Calculated properties

Q: What does DFT-r2SCAN give for LiMn4Co3O12 (space group Im-3, cubic)?
A: The largest single-site spin moment (m_max) is 3.310 μB.

Q: What does SevenNet-l3i5 (machine-learned potential) give for NiPtAgAl (space group P4mm, tetragonal) (remark: doubtful: it relaxed to a cell whose proportions differ from the given one's by over 8%; without LO-TO splitting)?
A: The highest Γ-point phonon frequency is 315 cm-1.

Q: What does HSE06@PBE give for Mg2ZnO3 (space group P-6m2, hexagonal) (uniaxially strained by +2.4% along [1-100], zero transverse strain)?
A: The calculated band-gap energy is 3.4 eV.

Task: estimate the DFT-PBEsol result for a sheet of HfNbSe4 (remark: doubtful).
Answer: N(E) within ~0.2 eV of EF 0.428 states/eV per atom

Q: What does DFT-r2SCAN give for ordered Zn0.5Cd0.5Ga0.5In1.5O4 (space group R3m, rhombohedral) (remark: doubtful)?
A: The directionally averaged hole effective mass (harmonic mean) is 1.599 m0.

Task: estimate the r²SCAN+rVV10 result for cubic BaTiO3 (starting symmetry: Pmmm).
Answer: energy per atom referenced to the Pm-3m structure 0.03 meV atom⁻¹

Task: estimate the GFN1-xTB (tight binding) result for ordered Si0.5Ge0.5 (space group P-6m2, hexagonal) (under uniaxial strain of +1.6% in the [11-20] direction).
Answer: mean atomic volume 23 Å^3/atom

Task: estimate the r²SCAN+rVV10 result for ordered SrZr0.5Ti0.5O3 (space group P4mm, tetragonal) (remark: doubtful).
Answer: directionally averaged hole effective mass (harmonic mean) 1.396 m0

Q: What does SevenNet-0 (machine-learned potential) give for Sr2PdHgO4 (space group P4/mmm, tetragonal)?
A: The mean atomic volume is 19 Å^3/atom.

Q: What does DFT-PBEsol give for Rb4CuPBr3 (space group P-6m2, hexagonal)?
A: The net magnetic moment μ is 0.0 μB/atom.

Task: estimate the DFT-PBE result for TiHfCN (space group R3m) (+0.5% uniaxial strain along [11-20]).
Answer: mean atomic volume 11 Å^3/atom

Task: estimate the DFT-PBEsol result for ordered Ta0.5Nb0.5Sb (space group Imm2, orthorhombic) (biaxially strained by -0.8% in the (100) plane).
Answer: calculated band-gap energy 0.0 eV

Task: estimate the MACE-MPA-0+D3(BJ) (machine-learned potential) result for Ba2AlTaO6 (space group P4/mmm, tetragonal).
Answer: mean atomic volume 13 Å^3/atom

Task: estimate the PBE0@PBE result for InY2AlN4 (space group P3m1).
Answer: calculated band-gap energy 2.7 eV

Q: What does DFT-r2SCAN give for ordered Ga0.5Al0.5N (space group P3m1, trigonal)?
A: The directionally averaged hole effective mass (harmonic mean) is 0.697 m0.

Task: estimate the PBE+D3 result for K2Si2O5 (space group I41/a, tetragonal).
Answer: calculated band-gap energy 4.6 eV